Q: What does DFT (r2SCAN) give for Al substituting for Co at the coincidence interface of Si-terminated CoSi2(111) with N-terminated WC-type TaN(0001) (solute on an Co site 1.0 Å from the interface, one per 0.86 nm², 7:12 cell match, 10.9° rotation, TaN strain -2.2% and -2.2%) (remark: not checked against measurements; an idealized interface, with no sites tried inside the TaN; a lower structure may exist; the clean interface may be only metastable)?
A: The E_seg vs. substitutional solute in bulk CoSi2 (E_seg < 0: segregation favored) is -2.28 eV.

Task: estimate the RPBE result for an atom of manganese in place of silicon at the coincidence boundary between the Si-terminated (111) face of CoSi2 and (0001)-oriented β-Si3N4 (one impurity atom per 0.49 nm², near-coincidence match of 4:1 surface cells, in-plane rotation 0°, misfit accommodated by straining Si3N4 -1.2% and -1.2%) (remark: not checked against measurements; an idealized interface, with no sites tried inside the Si3N4).
Answer: minimum segregation energy over all sites, relative to a substitutional site in bulk CoSi2 (negative if bound) -0.19 eV

Task: estimate the DFT (r2SCAN) result for Sb substituting for Si at the Σ9 (221)[1-10] symmetric tilt grain boundary in fluorite CoSi2 (most open Si substitutional site, solute coverage 1/1.27 nm⁻²) (remark: not checked against measurements).
Answer: E_seg vs. substitutional solute in bulk CoSi2 (E_seg < 0: segregation favored) -0.63 eV

Q: What does DFT (r2SCAN) give for Co substituting for Si at the coincidence interface of Si-terminated CoSi2(111) with N-terminated wurtzite AlN(000-1) (substituting on the most compressed Si site, one antisite atom per 1.10 nm², matched at 9:13 surface cells, rotated by 13.9°, AlN strained by 0.7% and 0.7%) (remark: not checked against measurements; an idealized interface, with no sites tried inside the AlN)?
A: The E_seg vs. substitutional solute in bulk CoSi2 (E_seg < 0: segregation favored) is 0.32 eV.

Task: estimate the DFT (PBEsol) result for Co substituting for Si at the coincidence interface of Si-terminated CoSi2(111) with Ru(0001) (one antisite atom per 0.86 nm², matched at 7:13 surface cells, rotated by 5.2°, Ru strained by 2% and 2%) (remark: not checked against measurements; an idealized interface, with no sites tried inside the Ru; the antisite atom relaxes over 1 Å off that site).
Answer: minimum segregation energy over all sites, relative to a substitutional site in bulk CoSi2 (negative if bound) -0.55 eV

Q: What does RPBE give for Al substituting for Si at the coincidence interface of Si-terminated CoSi2(111) with Si-terminated 3C-SiC(111) (one solute atom per 1.10 nm², matched at 9:13 surface cells, rotated by 13.9°, SiC strained by 1.5% and 1.5%) (remark: not checked against measurements; an idealized interface, with no sites tried inside the SiC)?
A: The minimum segregation energy over all sites, relative to a substitutional site in bulk CoSi2 (negative if bound) is -0.31 eV.

Task: estimate the DFT (PBEsol) result for Cl substituting for Co at the coincidence interface of Si-terminated CoSi2(111) with Ti(0001) (one solute per 0.86 nm² of interface, lattice-matched at 7:12 surface cells with a 10.9° twist, mismatch strain of -2.2% and -2.2% taken up by Ti) (remark: not checked against measurements; an idealized interface, with no sites tried inside the Ti; the partner has distorted; a lower, rearranged form isn't counted; the interface was relaxed in a higher electronic state).
Answer: minimum segregation energy over all sites, relative to a substitutional site in bulk CoSi2 (negative if bound) -0.79 eV

Q: What does DFT (r2SCAN) give for Cl substituting for Co at the coincidence interface of Si-terminated CoSi2(111) with bcc Ta(110) (substitutional Co site, distance to interface 0.4 Å, area per solute atom 1.22 nm², surface unit cell ratio 5:8, rotation angle 24.7°, Ta strain 0.5% and -1.5%) (remark: not checked against measurements; an idealized interface, with no sites tried inside the Ta; the solute relaxes over 1 Å off that site)?
A: The E_seg vs. substitutional solute in bulk CoSi2 (E_seg < 0: segregation favored) is 0.17 eV.